First-principles data

| Compound | Method | Remark | Upper-terrace surface diffusion activation energy, hop mechanism [eV] | E<sub>d</sub> for hopping along the lower side of the step edge [eV] | Step-down diffusion barrier via the hopping mechanism, relative to the upper-edge site [eV] | Ehrlich-Schwoebel (ES) barrier, hopping mechanism, as descent saddle minus terrace saddle [eV] | E<sub>ex</sub> for descent of the step (from the upper edge) [eV] | Additional step-edge barrier for exchange descent, taken as descent saddle energy minus terrace saddle energy [eV] |
|---|---|---|---|---|---|---|---|---|
| single Cu adatom at an Co-substituted B-type step of Cu(111), with every second edge atom replaced by Co | RPBE | the same calculation in r2SCAN+rVV10 missed its lab check on barriers; the added element's arrangement is assumed | 0.059 | 0.306 | 0.308 | 0.145 | 0.145 | -0.018 |